Simulation summary

DFT-PBEsol run on Fe4SnGe7 in Amm2, +2% biaxial strain in the (100) plane, other dimensions held finished: magnetic moment = 0.42 μB per atom
DFT-r2SCAN run on VMn2Sn in No. 225 (remark: doubtful) finished: magnetic moment = 1.19 μB per atom
DFT-PBE run on ZnFeC2O6 in No. 148 finished: magnetic moment = 0.40 μB per atom
DFT-PBE run on B2 MnHg finished: magnetic moment = 0.00 μB per atom
DFT-r2SCAN run on AgNi in P4/mmm, +2.4% uniaxial strain along [001] finished: magnetic moment = 0.21 μB per atom
DFT-PBEsol run on CoPd5Cl2, freestanding sheet finished: magnetic moment = 0.54 μB per atom
PBE+D3(BJ) run on W3VS5Se3 in No. 156 finished: magnetic moment = 0.07 μB per atom
DFT-PBEsol run on CrTaO4 in No. 63 finished: magnetic moment = 0.50 μB per atom
DFT-PBEsol run on Fe2B in No. 140 finished: magnetic moment = 1.09 μB per atom; vs experiment: saturation moment per atom = 1.27 μB (CuAl2 type)
DFT-PBE run on TiSi2 in No. 225 (remark: doubtful) finished: magnetic moment = 0.01 μB per atom
PBE+U run on Na2Li3MnO4 in No. 41 finished: magnetic moment = 0.40 μB per atom
DFT-PBEsol run on Sr2TiReO6 in Fm-3m finished: magnetic moment = 0.02 μB per atom